| formula | space group | system | theory | result |
|---|---|---|---|---|
| Hf4CN | I41md | (100) surface, 3.8 Å film | r2SCAN | near-Fermi-level density of states (DOS, window half-width ≈ 0.2 eV) 0.904 states/eV per atom |
| monoclinic Y4GaScN6 | C2/m | - | AM05 | computed VBM–CBM gap 0.43 eV |